Task: estimate the DD-PBE0 on HSE06 geometries result for the Ca_{Zr}–N_{O} pair in m-ZrO2 (charge +2, spin 1/2, on the O site with 3 Zr at a mean 2.09 Å, about C1 symmetry, nucleus: Ca with 6 O at 2.17 to 2.37 Å and 1 N at 2.94 Å, part of the defect, 2.94 Å from the atom with the most spin) (remark: the isotropic part lacks core polarization).
Answer: ⁴³Ca Fermi-contact hyperfine constant 0.48 MHz and anisotropic ⁴³Ca hyperfine constant b (A∥ = a + 2b) -0.17 MHz

Task: estimate the PBEsol on HSE06 geometries result for the Ca_{Al}–Vac_{Al} pair in α-Al2O3 (R-3c) (charge -3, spin 1/2, about C1 symmetry, nucleus: Ca with 6 O at 2.07 to 2.35 Å, part of the defect, 2.07 Å from the atom with the most spin) (remark: the isotropic part lacks core polarization).
Answer: ⁴³Ca Fermi-contact hyperfine constant -13.0 MHz and anisotropic ⁴³Ca hyperfine constant b (A∥ = a + 2b) -4.10 MHz